DFT results

Q: What does DFT-r2SCAN give for Ga on Al's site at the Sb core of the 30° Shockley partial in AlSb [F-43m] (Burgers vector 1/6⟨112⟩, line along ⟨110⟩, glide plane (111), core structure: glide set, with its core atoms paired along the line, one defect per 17.5 Å of line)?
A: The shortest bond length of Ga at the dislocation core in the 0 charge state is 2.62 Å, the Löwdin atomic charge of Ga at the dislocation core (defect charge state 0) is -0.18 e, the distance from the dislocation core center to the most stable site, q = 0 is 3.7 Å and the ΔV/V (Voronoi) of its most favorable site in the clean core (q = 0) is -0.3 %.

Q: What does DFT-r2SCAN give for interstitial Ga at the perfect screw dislocation in Si [Fd-3m] (Burgers vector 1/2⟨110⟩, line along ⟨110⟩, core structure: glide set, reconstructed with a double period, one defect per 15.4 Å of line)?
A: The d_min(Ga–X) in bulk, X = any neighboring atom, charge state +1 is 2.48 Å and the Lowdin charge of Ga, bulk defect in charge state +1 is -0.04 e.